According to r²SCAN with semicore states, a Zn atom (bonded to 4 O at 1.91 to 2.03 Å) in InGaZnO4 in a low-density amorphous state at 5.24 g/cm³ (defect-free, quenched sample 2) (remark: such values missed their lab check; a learned potential made the glass) has a quadrupole coupling C_Q of ⁶⁷Zn of 20.9 MHz.